formula	system	functional	remark	result
pair of neutral Cu and Bi atoms in vacuum	lowest electronic state found, relative to the separate atoms	scalar-relativistic r2SCAN	not checked against measurements	potential energy of interaction with the atoms 0.8 Å apart 519.7 eV; potential energy of interaction with the atoms 0.9 Å apart 321.7 eV; potential energy of interaction with the atoms 1 Å apart 201.5 eV
pair of neutral K and Kr atoms in vacuum	lowest electronic state found, relative to the separate atoms	scalar-relativistic r2SCAN	not checked against measurements	potential energy of interaction with the atoms 0.6 Å apart 731.8 eV; potential energy of interaction with the atoms 0.7 Å apart 459.3 eV; potential energy of interaction with the atoms 0.8 Å apart 304.3 eV; potential energy of interaction with the atoms 0.9 Å apart 205.7 eV; potential energy of interaction with the atoms 1 Å apart 139.3 eV; potential energy of interaction with the atoms 1.1 Å apart 96.18 eV